Q: What does r2SCAN+rVV10 give for HfCp2Me2 adsorbed on bare θ-TaN(0001), ending in Ta (coverage 1.12 per nm², intact) (remark: this method missed its lab check; partly dissociated, with a bond stretched by over 18%; the surface is metastable, as it has a lower form; at best metastable, as a reacted form is lower in r2SCAN+rVV10)?
A: The adsorption energy (negative if bound) is -3.66 eV.

Task: estimate the TASK on r2SCAN geometries result for wurtzite-structure CdSe (P6₃mc) with an Cl concentration of 1.1×10²¹ cm⁻³, i.e. 6.25% of the Se replaced (periodic array of neutral dopants, at the undoped r2SCAN+rVV10 lattice, no spin-orbit coupling) (remark: not checked against measurements).
Answer: root-mean-square matrix element for electron scattering by dopants, multiplied by the cell volume, at wavevector transfer 0.45 Å⁻¹ and 0.98 eV from the band edge 67 eV Å³

Task: estimate the rev-vdW-DF2 result for the reaction Al(CH3)2Cl* → Al(CH3)Cl* + CH3* on Al/Ir-terminated IrAl(110) precovered with 15.6 Ir per nm² (1.02 nm² cell) (remark: this method missed its lab check on clean surfaces' barriers; the clean surface's value is doubtful; further bonds break past the saddle).
Answer: TS energy shift, covered minus clean surface, gas-referenced -0.50 eV

Task: estimate the rev-vdW-DF2//r2SCAN+rVV10 result for the etch step (*Ge)GeBr3 + Br(g) → *Ge• + GeBr4(g) (Br• breaking the last Ge-Ge back bond; once the site has reacted with 2 HBr) on Ge(111) with one H on each top Ge atom (1.25 nm² cell) (remark: not checked against measurements; its electronic state is in doubt; without the halogen atom's spin-orbit coupling).
Answer: ΔE_rxn (separated reactants → separated products) -1.44 eV and ΔE_rxn (separated reactants → adsorbed products, before desorption) -1.84 eV

Task: estimate the hybrid DFT (HSE06) result for a Mn_Sn center in rutile SnO2 (charge 0, spin 3/2, about D2h symmetry, nucleus: Sn with 6 O at 2.05 to 2.08 Å, 3.15 Å from the atom with the most spin, mean of 2 alike) (remark: the isotropic part lacks core polarization).
Answer: principal ¹¹⁹Sn hyperfine coupling constant of smallest magnitude -94.0 MHz, principal ¹¹⁹Sn hyperfine coupling constant of intermediate magnitude -94.9 MHz and principal ¹¹⁹Sn hyperfine coupling constant of largest magnitude -104 MHz

Task: estimate the hybrid DFT (HSE06) result for an Ag_Ti center in rutile TiO2 (charge -2, spin 1/2, about C2h symmetry, nucleus: Ti with 6 O at 1.85 to 2.00 Å, 3.58 Å from the atom with the most spin, mean of 4 alike) (remark: hardly checked against measurements for such a metal).
Answer: isotropic part of the ⁴⁷Ti hyperfine tensor 0.27 MHz and axial component of the ⁴⁷Ti hyperfine tensor, (A∥ − a_iso)/2 -0.22 MHz

Task: estimate the hybrid DFT (HSE06) result for a Si vacancy with 3 N in place of 3 C beside it near the interface of nitrided SiO2 on the polar faces of 4H-SiC (3.2 Å into the 4H-SiC from interface 1, the Si face, (0001), of 4H-SiC against nitrided SiO2) (remark: one site in one model; this method missed its lab check).
Answer: Et − Ev (+1/0), 4H-SiC 1.49 eV and Et − Ev (0/-1), 4H-SiC 1.56 eV

Task: estimate the DFT (r2SCAN) result for an O atom (bonded to 2 In and 2 Zn; 3.92 Å from the defect) at interstitial H (charge +1; as a hydroxyl; nearest metals Zn at 2.5 Å, In at 2.6 Å, In at 2.7 Å, Zn at 2.9 Å and In at 3.1 Å) in amorphous mixed oxide of indium, gallium and zinc in the atomic proportions 2:1:2 (remark: not checked against measurements; a learned potential made the glass; without the cell's charged background, about 0.2 eV higher per unit of positive charge; with the core hole its sign may differ).
Answer: ΔEB(O 1s, initial state) with respect to the pristine-film O average 0.34 eV and initial-state oxygen 1s core-electron binding energy minus that of the same atom without the defect 0.06 eV

Task: estimate the optB88-vdW//rev-vdW-DF2 result for the reaction OH* → H* + O* on Rh(111) precovered with 9.9 O per nm² (1.01 nm² cell) (remark: the same calculation in rev-vdW-DF2 missed its lab check on clean surfaces' barriers; the layer rearranges into a higher form than its reference, and a lower one may exist; the search may have missed a lower arrangement of the layer).
Answer: reverse barrier referenced to the products adsorbed separately 0.82 eV

Q: What does B3LYP-D4/C-PCM give for the second transition state in the aqueous cleavage of the Si-O bond of Si(OSiH3)(OH)2-OSiH3 (a cluster model of SiO2) by water (no further explicit waters, etchant at 1 mol/L, associative path; at this point: Si-O breaks and H transfer)?
A: The silicon–oxygen separation along the bond to the leaving group is 1.958 Å and the imaginary frequency magnitude is 1251 1/cm.

Task: estimate the DFT-PBEsol result for the band of the bend of CH bonded to two C and Ru (mixed with the C-C stretch of CH bonded to two C and Ru; the 4th highest in wavenumber of 6 such; 2 modes per cell) at the reacting site after the step O-H* + RuCp2 → O-Ru(C5H5)* + CpH on hydroxylated (-111) surface of monoclinic HfO2 with 2.3 terminal OH/nm² and 2.3 bridging OH/nm² (1.3 nm² cell) (remark: such values missed their lab check in r2SCAN+rVV10; the product may have lower forms).
Answer: intensity-weighted mean harmonic frequency 985 1/cm

Q: What does r2SCAN ΔSCF give for a Ga atom (with a share of the trapped electrons; neighbours O at 1.86, 1.91 and 1.95 Å; nearest metal Ga at 2.35 Å; 1.95 Å from the defect) at an O vacancy holding one H (charge -1; as H on metal; the missing O was bonded to 3 Ga; nearest metals Ga at 1.7 Å, Ga at 2.0 Å, Ga at 2.2 Å, Ga at 3.0 Å and Zn at 3.3 Å) in a-InGaZnO4 model prepared by cooling at 3 K/ps (remark: not checked against measurements; a learned potential made the glass; metals trap two of the electrons, and in HSE06 such forms are almost never as stable as charge +1; without the cell's charged background, about 0.2 eV higher per unit of positive charge)?
A: The EB(Ga 2p) − ⟨EB(Ga 2p, defect-free film)⟩ is -0.15 eV.

Task: estimate the rev-vdW-DF2//r2SCAN+rVV10 result for the reaction GaH(g) → GaH* (adsorption of a growth species) on bare InN(10-10) surface (1.61 nm² cell) (remark: not checked against measurements).
Answer: Ead (< 0 for a bound adsorbate) -2.62 eV

Q: What does r2SCAN+rVV10 give for the band of the antisymmetric Ge-H stretch of GeH2 bonded to two Ge (one mode per cell) at the reacting site after the step Ge2H6(g) → Ge2H5* + H* (at the two atoms of one dimer (bare Ge and bare Ge)) on (001) face of silicon (2×1 structure, rest of the surface covered with H) (2.4 nm² cell) (remark: not checked against measurements; the product may have lower forms)?
A: The infrared intensity I⊥ (per cell, field perpendicular to the surface plane) is 9.3 km/mol.

Q: What does RPBE on r2SCAN geometries give for the recoil ejection of OH from the surface of GaAs(110) with one OH on each top Ga and one H on each top As (kick along the outward normal to the group OH as a whole, which has 1 O-Ga bond to the surface and whose O lies 0.49 Å below the highest atom, 1.35 nm² cell at 0 K) (remark: not checked against measurements)?
A: The unrelaxed removal energy of neutral OH (all atoms fixed) is 3.96 eV.

Task: estimate the result of a mean-field microkinetic model on r2SCAN+rVV10//rev-vdW-DF2 (worse than guessing on published processes) for Ni-on-Ni(111) thermal ALD (pulse sequence: Ni(acac)2, O2, H2) (doses: 10 Pa for 2 s then 100 Pa for 10 s then 100 Pa for 10 s, with 5 s purges, acac: acetylacetonate) (remark: this model missed its lab check; the model has no sink for the precursor's carbon, so any that stays limits growth; self-limited growth).
Answer: net Ni growth per cycle at 200 °C 1.1 atoms/nm², net Ni growth per cycle at 300 °C 1.6 atoms/nm² and net Ni growth per cycle at 400 °C 1.6 atoms/nm²

Task: estimate the hybrid DFT (HSE06) result for an O vacancy with added NH near the a-HfO2/a-SiO2 interface (1.2 Å into the amorphous HfO2 from interface 1) (remark: one site in one model; the passivant doesn't stay bonded at the defect; this method missed its lab check).
Answer: isotropic hyperfine coupling constant A_iso of the 14N nucleus with the most spin density, charge state +3 38.8 MHz

Task: estimate the DFT-PBEsol result for the band of the bend of NH bonded to two Si (the 2nd highest in wavenumber of 4 such; one mode per cell) at the reacting site after the step N-H* + SiCl4 → N-SiCl3* + HCl on β-Si3N4(0001) with 6.0 NH2 and 6.0 NH per nm² (1.5 nm² cell) (remark: not checked against measurements; the product may have lower forms).
Answer: infrared intensity I⊥ (per cell, field perpendicular to the surface plane) 0.2 km/mol

Q: What does hybrid DFT (HSE06) give for Cu on Ga's site with added H near the interface of amorphous HfO2 on amorphous InGaZnO4 (3.1 Å into the amorphous InGaZnO4 from interface 1) (remark: one site in one model; this method missed its lab check)?
A: The isotropic hyperfine coupling constant A_iso of the 63Cu nucleus with the most spin density, charge state 0 is -384.1 MHz.

Q: What does B3LYP-D4/C-PCM with 12 explicit outer waters give for TiO(C6H4NO2)(OH)3²⁻ (aq) (octahedral, singlet, ligand bound by 1 carboxyl O and 1 ring N; ligand, in any protonation state: picolinate)?
A: The mean length of the bonds between Ti and the ligand's endocyclic N is 2.349 Å, the dav(Ti–O_carboxyl) is 2.514 Å, the average Ti–O(oxo) bond length is 1.690 Å, the mean Ti–O(hydroxo) distance is 1.963 Å, the hydrogen-bond number NHB (donor: solute, acceptor: outer waters) is 1 and the H-bond count with outer waters (solute as acceptor) is 9.

Task: estimate the HSE06 on r2SCAN geometries result for an O atom (bonded to 1 In and 2 Zn; 3.28 Å from the defect) at an O vacancy with one H 3.2 Å away (charge -1; as H on metal; the missing O was bonded to 4 Zn; the metals nearest to the vacant site are Zn at 1.5 Å, Zn at 1.6 Å, Zn at 2.0 Å, Zn at 2.7 Å and Zn at 3.2 Å) in amorphous In-Zn oxide (In:Zn = 1:3) (remark: such values missed their lab check; a learned potential made the glass; it may ionize in a larger cell; metals trap two of the electrons, and in HSE06 such forms are almost never as stable as charge +1).
Answer: ¹⁷O NMR quadrupolar coupling parameter C_Q 5.67 MHz

Q: What does optB86b-vdW on r2SCAN geometries give for germanium diffusion by exchange with a vacancy in MoC (P-6m2) (on Mo's site, paired with a vacancy of Mo, rich limits set by the pure elements or spontaneous vacancies, ignoring other compounds) (remark: the same calculation in r2SCAN missed its lab check; diffusion in real samples may be far faster)?
A: The Mo-rich activation energy for diffusion via equilibrium vacancies is 8.35 eV and the C-rich activation energy for diffusion via equilibrium vacancies is 7.90 eV.

Q: What does r2SCAN on r2SCAN+rVV10 geometries give for the reaction Si-H + NH3 → Si-NH2 + H2 of one molecule with one Si-H bond in silicon-rich amorphous SiN:H network in which H makes up 13% of the atoms (Si52N56H16 cell) (at one 1.49 Å bond picked for a low transition state, with the attacked Si bonded to 2 H and 2 N, and the leaving H to 1 Si) (remark: barely checked against measurements; the glass is a bond-switching model; other bonds change too; probably about 0.2 eV too low, to judge by coupled cluster on molecules)?
A: The transition-state energy relative to the gas-phase molecule and pristine glass is 1.03 eV and the energy barrier relative to the most stable pre-reaction complex at the bond is 1.00 eV.

Q: What does r2SCAN ΔSCF give for an O atom (neighbours Zn at 1.83 Å (which has 3 O), Zn at 1.95 Å (5 O), Zn at 1.97 Å (4 O); 2.78 Å from the defect) at interstitial H (charge -1; as H on metal; nearest metals In at 1.8 Å, In at 2.7 Å, Zn at 2.8 Å, Zn at 2.9 Å and Zn at 3.5 Å) in amorphous In-Ga-Zn oxide (In:Ga:Zn = 2:1:1) (remark: not checked against measurements; a learned potential made the glass; usually not the lowest form at this charge; without the cell's charged background, about 0.2 eV higher per unit of positive charge)?
A: The EB(O 1s) − ⟨EB(O 1s, defect-free film)⟩ is -0.65 eV.

Task: estimate the LAK ΔSCF on r2SCAN geometries result for an O atom (bonded to 1 H at 0.99 Å, 1 Ti at 2.04 Å and 2 Hf at 2.25 to 2.51 Å; bonded to the added H; 2.2 Å into the monoclinic HfO2(010) from the electrode's outer plane) at interstitial H (2.1 Å into the monoclinic HfO2(010) from the electrode's outer plane) in a stack of TiN(001)/monoclinic HfO2(010)/TiN(001) capacitor with excess oxygen (7.5 atoms/nm²) (remark: atoms' shifts narrowly missed their lab check; one small model of the interface).
Answer: O 1s BE shift vs. the same atom without the defect 1.70 eV

Q: What does HSE06 + transition-state theory with a kT/h prefactor give for a dangling bond of N3≡Ga• type near the SiO2 interface with both polar faces of Al0.25Ga0.75N (0.6 Å into the Al0.25Ga0.75N from interface 1, the metal face, (0001), of Al0.25Ga0.75N against SiO2, total charge 0, reaction: among the atoms of Ga-H + H2O, a step that breaks Ga-H, Ga-O and O-H and forms Al-O, Ga-O and H-H) (remark: one path at one site in one model; a more direct path may be much lower; may include a change elsewhere in the stack; not checked against measurements)?
A: The lg(kf/s⁻¹), ZPE-corrected, at 125 °C is -2.0, the lg(kf/s⁻¹), ZPE-corrected, at 400 °C is 4.3, the log10 of the reverse-reaction rate per second with zero-point vibrational energy correction, 125 °C is 9.9 and the log10 of the reverse-reaction rate per second with zero-point vibrational energy correction, 400 °C is 11.4.

Task: estimate the harmonic transition-state theory on rev-vdW-DF2 result for the reaction CH2N* → CH2* + N* on Al-terminated D023-ZrAl3(110) (remark: this method missed its lab check on barriers).
Answer: decadic logarithm of the forward rate coefficient in s⁻¹ at 200 °C -0.2, decadic logarithm of the forward rate coefficient in s⁻¹ at 300 °C 2.2, decadic logarithm of the forward rate coefficient in s⁻¹ at 400 °C 3.9 and log10 kb (s⁻¹ per site, unit coverages) at 300 °C -4.0

Q: What does RPBE//rev-vdW-DF2 give for the reaction Ti(C6H6)2(g) + 4 SiH2I2(g) → TiSi2(s) + 2 C6H6(g) + 2 SiI4(g) + 4 H2(g) (remark: this method missed its lab check, putting depositions too far uphill)?
A: The electronic energy of reaction is -1.75 eV, the reaction Gibbs energy at 200 °C with all gaseous species at partial pressures of 1 bar is -3.10 eV, the reaction Gibbs energy at 300 °C with all gaseous species at partial pressures of 1 bar is -3.36 eV and the reaction Gibbs energy at 400 °C with all gaseous species at partial pressures of 1 bar is -3.62 eV.

Task: estimate the DFT (r2SCAN) result for a He_i center in WN (Pm-3m) (under 1 bar of He, if no compound forms) (remark: not checked against measurements).
Answer: log10 of the equilibrium concentration of dissolved He in atoms per host atom at 100 °C -28.7, log10 of the equilibrium concentration of dissolved He in atoms per host atom at 400 °C -19.2 and log10 of the equilibrium concentration of dissolved He in atoms per host atom at 800 °C -14.8

Task: estimate the DFT (r2SCAN) result for an In atom (bonded to 5 O; 3.95 Å from the defect) at interstitial H (charge -1; as H on metal; nearest metals Zn at 1.6 Å, Zn at 1.8 Å, Zn at 2.9 Å, In at 2.9 Å and In at 3.1 Å) in amorphous indium-zinc oxide (2:1 In:Zn) (remark: not checked against measurements; a learned potential made the glass; usually not the lowest form at this charge; without the cell's charged background, about 0.2 eV higher per unit of positive charge; with the core hole its sign may differ).
Answer: ΔEB(In 1s, initial state) with respect to the pristine-film In average -0.08 eV and initial-state indium 1s core-electron binding energy minus that of the same atom without the defect -0.04 eV

Task: estimate the RPBE on rescaled r2SCAN geometries result for interstitial B in Nb4N3 (I4/mmm) (most stable site, B next to 6 Nb, B taken from α-rhombohedral B) (remark: not checked against measurements).
Answer: E_sol (no ZPE) -0.82 eV

Task: estimate the rev-vdW-DF2 result for NH2NH adsorbed on a Ru(10-15) slab already carrying 2.4 Me-amd per nm² (1.69 nm² cell, Me-amd: N,N'-dimethylacetamidinate) (remark: this method missed its lab check on clean surfaces).
Answer: formation energy relative to NH3(g) and H2(g) 0.71 eV